{"formula": "ScOs2Si2", "sg": "Pbcm", "xc": "DFT (r2SCAN)", "E_f [eV atom⁻¹]": -0.69}